{"compound": "InGaZnO4 in a low-density amorphous state at 4.75 g/cm³", "system": "Ga atom (neighbours O at 1.84, 1.87 and 1.92 Å; H at 1.60 Å; nearest metal Ga at 3.07 Å; 1.6 Å from the defect) at interstitial H (charge -1; as H on metal; nearest metals Ga at 1.6 Å, Zn at 2.1 Å, Ga at 3.2 Å, Zn at 3.4 Å and In at 3.7 Å)", "method": "LAK on r²SCAN geometries", "remark": "such values missed their lab check; a learned potential made the glass; usually not the lowest form at this charge", "⁷¹Ga quadrupolar coupling constant C_Q [MHz]": 14.5, "ηQ": 0.75}